Task: estimate the LDA+U result for LaCuF6 (R-3m) (remark: doubtful).
Answer: conduction-band effective mass 1.08 m_0

Q: What does optB88-vdW give for C10H10FeN4O10 (P-1) (under 1.5 GPa) (remark: doubtful: the gap is so narrow that the bands may be inverted)?
A: The conduction-band effective mass is 5.11 m_0.

Q: What does HSE06+D3(BJ) give for C6H4ClN3 (P-1) (remark: doubtful)?
A: The conduction-band effective mass is 3.50 m_0.

Task: estimate the r2SCAN meta-GGA result for In3Al2P3As2 (R3m) (-1.2% (0001) biaxial strain).
Answer: conduction-band effective mass 0.11 m_0

Task: estimate the DFT (PBEsol) result for SrCu2O4 (I41/a) (remark: doubtful).
Answer: conduction-band effective mass 7.37 m_0

Q: What does r2SCAN meta-GGA give for Ca3Lu3As2PS3 (Cm) (remark: doubtful)?
A: The conduction-band effective mass is 0.29 m_0.

Task: estimate the r2SCAN meta-GGA result for CsCl-type BaS.
Answer: conduction-band effective mass 0.39 m_0

Q: What does HSE06 hybrid DFT give for Li2SnF6 (R3)?
A: The conduction-band effective mass is 0.81 m_0.

Q: What does r2SCAN+D3(BJ) give for C14H12O8S4 (P-1) (uniaxially strained by +3.6% along [100], zero transverse strain) (remark: doubtful)?
A: The conduction-band effective mass is 3.24 m_0.

Q: What does HLE16 give for orthorhombic GeS ([010]–[001] shear strain: +5.4%)?
A: The conduction-band effective mass is 0.40 m_0.

Task: estimate the HSE06 hybrid DFT result for KTlI2 (R-3m) (at 2 GPa).
Answer: conduction-band effective mass 0.38 m_0

Q: What does TASK give for CsAlS2 (C2/c)?
A: The conduction-band effective mass is 0.79 m_0.

Q: What does HSE06 hybrid DFT give for AgNa2VSe4 (I-42m)?
A: The conduction-band effective mass is 1.35 m_0.

Q: What does r2SCAN+D3(BJ)-ATM give for C2N2S (Pbca) (+1% (100) biaxial strain)?
A: The conduction-band effective mass is 1.66 m_0.

Q: What does PBEsol+D3(BJ) give for SrCaMgPAs (Cmc21)?
A: The conduction-band effective mass is 0.32 m_0.

Task: estimate the r2SCAN+D3(BJ) result for S (P-1) (under 1 GPa) (remark: doubtful).
Answer: conduction-band effective mass 1.02 m_0

Task: estimate the HISS result for CaTiCl5 (C2/c) (remark: doubtful).
Answer: conduction-band effective mass 2.53 m_0

Q: What does DFT (PBEsol) give for SrCaSn2O6 (P4/mmm)?
A: The conduction-band effective mass is 0.21 m_0.

Q: What does WC give for KIrS2 (P63/mmc)?
A: The conduction-band effective mass is 0.40 m_0.

Q: What does r2SCAN meta-GGA give for ZnGaAlS4 (I-4) (+1.2% (001) biaxial strain)?
A: The conduction-band effective mass is 0.27 m_0.

Task: estimate the mBJ result for SrCaTiO4 (Cmcm) (remark: doubtful).
Answer: conduction-band effective mass 0.81 m_0

Q: What does HSE06 hybrid DFT give for ScAl4N5 (Immm)?
A: The conduction-band effective mass is 0.50 m_0.

Q: What does DFT (PBEsol) give for ZnBH5 (C2/c)?
A: The conduction-band effective mass is 0.48 m_0.

Task: estimate the WC result for TlBiS2 (R3m).
Answer: conduction-band effective mass 0.17 m_0

Q: What does MVS give for ZnAl4Sb4S (R3m)?
A: The conduction-band effective mass is 0.27 m_0.

Q: What does r2SCAN meta-GGA give for InS (Pnnm) (ε_[100] = -1.5%, uniaxial)?
A: The conduction-band effective mass is 0.35 m_0.
Measurements on unstrained InS (orthorhombic, Pnnm) find an electron mass of 0.4 m_e.

Task: estimate the DFT-LDA result for ZrSn2S4Se2 (Cm).
Answer: conduction-band effective mass 0.75 m_0

Q: What does r2SCAN+rVV10 give for Sr3GeH2 (Cmcm)?
A: The conduction-band effective mass is 0.25 m_0.

Q: What does DFT-LDA give for ScGe3O6H3 (R3m)?
A: The conduction-band effective mass is 0.84 m_0.

Task: estimate the r2SCAN meta-GGA result for NaLi2InF6 (R3).
Answer: conduction-band effective mass 0.69 m_0

Task: estimate the HSE06 hybrid DFT result for C8H4Cr2Se8P2 (Cmce).
Answer: conduction-band effective mass 1.07 m_0

Q: What does DFT-LDA give for Kr (Fm-3m)?
A: The conduction-band effective mass is 0.40 m_0.
When Kr (solid, Fm-3m) is measured, the electron mass is 0.5 m_e (from Wannier series of methyl iodide impurity, impurity absorption spectra).